r2SCAN meta-GGA predicts that HfTa$_{3}$C$_{2}$ [P-3m1] has a ratio of the second-greatest to the greatest of the three principal plasma energies of 0.82, a share of sunlight that a flat surface absorbs of 49 %, a transmittance of daylight through a film 200 nm thick of 0.00 %, a plasmonic quality −ε1/ε2 at 555 nm of 0.00, a reflectance at 555 nm of 47 % and a contrast of the reflectance between polarisations at 555 nm of 7 points.

r2SCAN meta-GGA predicts that Fe7Co [Im-3m] has a ratio of the second-greatest to the greatest of the three principal plasma energies of 1, a share of sunlight that a flat surface absorbs of 39 %, a transmittance of daylight through a film 10 nm thick of 24 %, a plasmonic quality −ε1/ε2 at 633 nm of 0.03, a reflectance at 633 nm of 53 % and a contrast of the reflectance between polarisations at 633 nm of 0 points.

r2SCAN meta-GGA predicts that SrRh$_{6}$Si$_{4}$ [P-6m2] has a ratio of the second-greatest to the greatest of the three principal plasma energies of 0.95, a share of sunlight that a flat surface absorbs of 45 %, a transmittance of daylight through a film 10 nm thick of 21 %, a plasmonic quality −ε1/ε2 at 633 nm of 0.00, a reflectance at 633 nm of 54 % and a contrast of the reflectance between polarisations at 633 nm of 2 points.

r2SCAN meta-GGA predicts that RhCu$_{2}$Ga$_{7}$ [P4/mnc] has a ratio of the second-greatest to the greatest of the three principal plasma energies of 1, a share of sunlight that a flat surface absorbs of 32 %, a transmittance of daylight through a film 10 nm thick of 11 %, a plasmonic quality −ε1/ε2 at 532 nm of 0.312, a reflectance at 532 nm of 67 % and a contrast of the reflectance between polarisations at 532 nm of 1 points.

r2SCAN+rVV10 gives Th$_{5}$Sn$_{4}$ [P6$_{3}$/mcm] a ratio of the second-greatest to the greatest of the three principal plasma energies of 0.51, a share of sunlight that a flat surface absorbs of 42 %, a transmittance of daylight through a film 10 nm thick of 19 %, a plasmonic quality −ε1/ε2 at 633 nm of 0.00, a reflectance at 633 nm of 56 % and a contrast of the reflectance between polarisations at 633 nm of 1 points.

r2SCAN+rVV10 predicts that Zr$_{5}$Sn$_{4}$ [P6$_{3}$/mcm] has a ratio of the second-greatest to the greatest of the three principal plasma energies of 0.61, a share of sunlight that a flat surface absorbs of 48 %, a transmittance of daylight through a film 10 nm thick of 27 %, a plasmonic quality −ε1/ε2 at 633 nm of 0.00, a reflectance at 633 nm of 53 % and a contrast of the reflectance between polarisations at 633 nm of 2 points.

r2SCAN meta-GGA gives CaLaFeVO$_{6}$ [Pc] (remark: only rough, in a semimetal) a ratio of the second-greatest to the greatest of the three principal plasma energies of 0.92.

r2SCAN meta-GGA predicts that TbAl2 [Fd-3m] has a ratio of the second-greatest to the greatest of the three principal plasma energies of 1, a share of sunlight that a flat surface absorbs of 41 %, a transmittance of daylight through a film 200 nm thick of 0.00 %, a plasmonic quality −ε1/ε2 at 555 nm of 0.25, a reflectance at 555 nm of 64 % and a contrast of the reflectance between polarisations at 555 nm of 0 points.

r2SCAN meta-GGA gives Zr$_{2}$ZnN [P6$_{3}$/mmc] a ratio of the second-greatest to the greatest of the three principal plasma energies of 1, a share of sunlight that a flat surface absorbs of 45 %, a transmittance of daylight through a film 200 nm thick of 0.00 %, a plasmonic quality −ε1/ε2 at 555 nm of 0.00, a reflectance at 555 nm of 47 % and a contrast of the reflectance between polarisations at 555 nm of 2 points.

r2SCAN+rVV10 predicts that Y$_{3}$Cu$_{2}$In$_{3}$ [P-62m] has a ratio of the second-greatest to the greatest of the three principal plasma energies of 0.57, a share of sunlight that a flat surface absorbs of 41 %, a transmittance of daylight through a film 10 nm thick of 31 %, a plasmonic quality −ε1/ε2 at 633 nm of 0.40, a reflectance at 633 nm of 61 % and a contrast of the reflectance between polarisations at 633 nm of 2 points.

r2SCAN meta-GGA predicts that MnAl12 [Im-3] has a ratio of the second-greatest to the greatest of the three principal plasma energies of 1, a share of sunlight that a flat surface absorbs of 25 %, a transmittance of daylight through a film 200 nm thick of 0.00 %, a plasmonic quality −ε1/ε2 at 555 nm of 0.56, a reflectance at 555 nm of 75 % and a contrast of the reflectance between polarisations at 555 nm of 0 points.

r2SCAN meta-GGA predicts that Sc$_{3}$Hf$_{2}$N$_{4}$ [P-3m1] has a ratio of the second-greatest to the greatest of the three principal plasma energies of 1, a share of sunlight that a flat surface absorbs of 41 %, a transmittance of daylight through a film 10 nm thick of 52 %, a plasmonic quality −ε1/ε2 at 633 nm of 0.76, a reflectance at 633 nm of 64 % and a contrast of the reflectance between polarisations at 633 nm of 0 points.